At the r2SCAN level, RbAuAl2Te4 (space group P2/m) shows a magnetic moment per atom of 0.00 Bohr magnetons per atom. At the ensemble Monte Carlo (on r²SCAN's valleys corrected by HSE06) level, Be2In2Al2SeS7 (space group P1) (bands: hse06, direction: fastest, kelvin: 300, field: 100, length: 50) shows a maximum electron drift velocity of 1.41 10⁷ cm/s, a field E at which electron vd reaches 90% of v_max of 100 kV/cm, a (v_peak − vd(2E_peak))/v_peak for electrons of 17 %, an electron drift velocity under an applied field of 100 kV/cm of 1.27 10⁷ cm/s, a mean electron energy ⟨E⟩ (F = 100 kV/cm) of 0.091 eV and a mean electron velocity over the first 50 nm of travel (E = 100 kV/cm) of 1.22 10⁷ cm/s.